[r2SCAN] tetragonal Ag2FeSnS4 (space group I-4): elastic shear modulus = 16 GPa, E = 44 GPa